Calculated properties

With SG4, we obtain for Ta8V (space group I4/mmm, No. 139) an electronic DOS in a window of about ±0.4 eV centered on the Fermi energy of 1.421 states/eV per atom.

With DFT (PBEsol), we obtain for La6P5S (space group C2/m, No. 12) an electronic DOS in a window of about ±0.4 eV centered on the Fermi energy of 0.207 states/eV per atom, a Hill-averaged shear modulus GH of 47.27 GPa, a Young's modulus E in the Hill approximation of 118.6 GPa, a Poisson's ratio (Voigt–Reuss–Hill average) of 0.255, a polycrystalline longitudinal sound velocity of 5.179 km/s and a shear sound speed (polycrystalline) of 2.971 km/s.

Calculations on In4Sb2Te9 (space group C2/m, No. 12) with DFT-LDA yield an electronic DOS in a window of about ±0.4 eV centered on the Fermi energy of 0.348 states/eV per atom.

With HSE06 hybrid DFT, we obtain for CaNiAgGe (space group P4/nmm, No. 129) an electronic DOS in a window of about ±0.4 eV centered on the Fermi energy of 0.455 states/eV per atom.

With r2SCAN meta-GGA, we obtain for a neutral Pt-on-Mg antisite in Mg3Y3PtCuAl (space group P3, No. 143) (27-atom cell) an electronic DOS in a window of about ±0.4 eV centered on the Fermi energy of 0.654 states/eV per atom.

Calculations on NiSe (space group R-3m) with DFT-LDA yield an electronic DOS in a window of about ±0.4 eV centered on the Fermi energy of 0.779 states/eV per atom.

With DFT (PBEsol), we obtain for Al substituting for Ni (site 5 of 5) in Co3Ni5Cu2 (space group P3m1) (6.67% Al) an electronic DOS in a window of about ±0.4 eV centered on the Fermi energy of 1.065 states/eV per atom, a spin polarisation near the Fermi level of -60.76 %, a net magnetic moment of the simulation cell (spin only) of 22.4 Bohr magnetons and a maximum site-projected spin moment of 1.717 Bohr magnetons.

With vdW-DF2, we obtain for Ni3CuAl4 (space group Im-3m) an electronic DOS in a window of about ±0.4 eV centered on the Fermi energy of 0.334 states/eV per atom.

With BEEF-vdW, we obtain for an Al atom occupying a Ge lattice site (site 4 of 4) in ZrMn6GaGe5 (space group P-6m2, No. 187) (1 in 15) an electronic DOS in a window of about ±0.4 eV centered on the Fermi energy of 0.624 states/eV per atom, a spin polarisation near the Fermi level of 16.39 %, a net magnetic moment of the simulation cell (spin only) of 35.07 Bohr magnetons and a maximum site-projected spin moment of 2.159 Bohr magnetons.

Calculations on Co2Pt (space group Pnma, No. 62) with HSE06 hybrid DFT yield an electronic DOS in a window of about ±0.4 eV centered on the Fermi energy of 0.274 states/eV per atom.

Calculations on neutral H in an interstitial position in ordered ScP0.5As0.5 (space group P4/mmm, No. 123) (32-atom cell) with v2-sregTM yield an electronic DOS in a window of about ±0.4 eV centered on the Fermi energy of 0.151 states/eV per atom.

Calculations on ScZr3Ru4 (space group R-3m) with r2SCAN meta-GGA yield an electronic DOS in a window of about ±0.4 eV centered on the Fermi energy of 0.287 states/eV per atom.